First-principles data

When a Hf atom (in Cl3Hf; bonded to 3 Cl, and to 2 O of the surface) of reacted HfCl4 (split into Cl3Hf (on Hf and O) and Cl (on Hf)) on clean amorphous HfO2 (surface coverage 0.84 nm⁻²) is calculated with r2SCAN on r2SCAN+rVV10 geometries (remark: one small patch, and a learned potential made the glass; other products may be lower), the Bader charge of Hf (ground state) is 2.45 e, the Bader charge of Hf (with the core hole, counting its charge) is 2.50 e and the adsorbate's gain of Bader electrons with the core hole (which overstates the charge transfer) is 0.41.
When a Hf atom (in C4H12HfN2; bonded to 2 N, and to 3 O of the surface) of the adsorbed product of the step O-H* + O-Hf(NMe2)3* → (O)2Hf(NMe2)2* + HNMe2 (earlier: Hf(NMe2)4 binds at O-H and loses NMe2 as HNMe2) on amorphous InGaZnO4 surface with OH at an areal density of 6.9 nm⁻² (surface coverage 0.86 nm⁻²) is calculated with r2SCAN on r2SCAN+rVV10 geometries (remark: one small patch, and a learned potential made the glass; the surface is metastable, as it has a lower form; the product may have lower forms), the Bader charge of Hf (ground state) is 2.48 e, the Bader charge of Hf (with the core hole, counting its charge) is 2.56 e and the adsorbate's gain of Bader electrons with the core hole (which overstates the charge transfer) is 0.55.
When a pair made of an O monovacancy and a H interstitial in hafnon (HfSiO4) (charge +1, atom: Hf with 7 O at 2.02 to 2.27 Å and 1 H at 2.31 Å, 2.3 Å from the defect) is calculated with r2SCAN meta-GGA (remark: the H fills the vacancy), the Bader charge of Hf (ground state) is 2.69 e and the change in the Bader charge of Hf (from the perfect crystal) is -0.05 e.
We ran r2SCAN meta-GGA on Hf replacing Au in Au-Al compound AuAl2 (Fm-3m) and found that its Bader charge of Hf is 0.12 e, its magnetic moment of Hf is 0 μB, its relaxation volume is 8.3 Å³ and its shortest Hf-Al distance is 2.66 Å.